Simulation summary

| Formula | Space group | Theory | Formation energy per atom [eV per atom] |
|---|---|---|---|
| Ca3Cu2Ga2 | Pbcm | DFT-r2SCAN | -0.37 |
| NbSb | P213 | DFT-r2SCAN | -0.23 |
| Li3PrPm2Se6 | C2/m | DFT-r2SCAN | -1.92 |
| ScO | P63/m | DFT-r2SCAN | -3.10 |
| Fr2MnF5 | P4/mmm | r2SCAN+U | -2.96 |
| AgScSe2 | P212121 | DFT-r2SCAN | -1.26 |
| AgBrF5 | P-1 | r2SCAN+rVV10 | -1.10 |
| HfI2Br2 | P2/c | r2SCAN+rVV10 | -1.29 |
| CoPt3 | P63/mmc | DFT-r2SCAN | -0.05 |
| V2MoCo | P4/mmm | DFT-r2SCAN | -0.11 |
| CaLaGe | P-62m | DFT-r2SCAN | -0.72 |
| Nd2Fe15Al2 | R-3m | DFT-r2SCAN | 0.01 |
| K2MnF5 | C2/c | r2SCAN+U | -3.00 |
| MgIn6Sn5 | Cmmm | DFT-r2SCAN | 0.08 |
| Cs3TeO3F3 | R3 | DFT-r2SCAN | -2.14 |
| V2AuAl | P4/mmm | DFT-r2SCAN | -0.37 |
| CaAu4Al8Si | P4mm | DFT-r2SCAN | -0.52 |
| CeMo2Si2C | P4/mmm | DFT-r2SCAN | -0.54 |
| Ho5Ga3 | P63/mcm | DFT-r2SCAN | -0.58 |
| TiRhIrGa | F-43m | DFT-r2SCAN | -0.87 |
| C17H12ClN3O5 | P-1 | r2SCAN+rVV10 | -0.13 |
| Rh2PtZn | I-4m2 | DFT-r2SCAN | -0.27 |
| NaAg2AsO4 | I-42m | DFT-r2SCAN | -1.09 |
| V4FeNi5 | P4/mmm | DFT-r2SCAN | -0.16 |